Formula & Case & Method & Remark & Shortest distance from the molecule's H to the surface's Ru [Å] & Shortest distance from the molecule's Ru to the surface's Ru [Å] & Height of the precursor's Ru above the undisturbed layer's top heavy atom [Å] & Net Bader charge of the adsorbed molecule [e] \\
\hline
Ru (0001), bare & bis(ethylcyclopentadienyl)ruthenium adsorbed on a full inhibitor layer of 2,2,6,6-tetramethyl-3,5-heptanedione (enol) (bound by Hthd → C11H19O2* + ½ H2; 1.9 per nm²), less one molecule per cell,, 1.57 nm² cell & r2SCAN+rVV10 & the inhibitors move aside, over an unknown barrier & 1.81 & 2.50 & -2.8 & -0.18 \\